First-principles data

| formula | space group | system | functional | remark | result |
|---|---|---|---|---|---|
| Pt3Cu4 | I4/mmm | (001) surface, 12.1 Å film | HSEsol | - | density of electronic states g(E) within roughly 0.2 eV on either side of the Fermi level 0.352 states/eV per atom |
| Sr3Au4Al2 | C2/m | (010) surface, 9.1 Å film | DFT-r2SCAN | - | density of electronic states g(E) within roughly 0.2 eV on either side of the Fermi level 0.506 states/eV per atom |
| Pd2AsTe | - | (11-20) surface slab, roughly 8 Å in thickness, outermost Te sites occupied by Se | optB88-vdW | doubtful | density of electronic states g(E) within roughly 0.2 eV on either side of the Fermi level 0.453 states/eV per atom |
| Hf2PdSi2 | C2/m | (100) surface, 13.4 Å film | r2SCAN-L | - | density of electronic states g(E) within roughly 0.2 eV on either side of the Fermi level 0.475 states/eV per atom |
| Pd2Te3 | P-3m1 | (10-10) surface, 14.2 Å film | HISS | - | density of electronic states g(E) within roughly 0.2 eV on either side of the Fermi level 0.211 states/eV per atom |
| (100)-oriented CaMnFeSi2 surface | I-4m2 | slab thickness = 5.8 Å | BLYP | - | density of electronic states g(E) within roughly 0.2 eV on either side of the Fermi level 0.691 states/eV per atom; spin polarisation of the electronic states near the Fermi level -26.94 %; maximum atom-resolved spin moment 3.112 μ_B |
| Ti4AlSiC2 | P-6m2 | - | DFT-HSE06 | - | density of electronic states g(E) within roughly 0.2 eV on either side of the Fermi level 0.293 states/eV per atom |
| PdAgS4 | P2/c | (010) surface, 7.7 Å film | vdW-DF-cx | - | density of electronic states g(E) within roughly 0.2 eV on either side of the Fermi level 0.560 states/eV per atom |
| Ta10W | C2/m | (100) surface, 17.5 Å film | HSE12s | - | density of electronic states g(E) within roughly 0.2 eV on either side of the Fermi level 0.899 states/eV per atom |
| (010)-oriented ScHfGe4 surface | Amm2 | slab thickness = 5.7 Å | DFT-PBEsol | doubtful: the cells may differ in a second way, such as a distortion that only some of them made, so their differences needn't come from the stated change | density of electronic states g(E) within roughly 0.2 eV on either side of the Fermi level 0.727 states/eV per atom |
| Zr4PdAu | P4/mmm | (110) surface, 4.7 Å film | DFT-r2SCAN | - | density of electronic states g(E) within roughly 0.2 eV on either side of the Fermi level 1.241 states/eV per atom |
| LaCo2Zn5 | - | (010) surface slab, about 7 Å thick, orientation given in the ordered crystal's axes, with silver in place of the outermost zinc | WC | doubtful | density of electronic states g(E) within roughly 0.2 eV on either side of the Fermi level 0.691 states/eV per atom |